crystal; space group; functional; elastic constant C44 [GPa]; Poisson's ratio (Hill average); longitudinal speed of sound in a polycrystal [km/s]; transverse speed of sound in a polycrystal [km/s]; elastic Debye temperature [K]
Mg2Cd2ZnTe5; R3m; PET-OMat-S (machine-learned potential); 11.14; 0.336; 3.335; 1.658; 170.6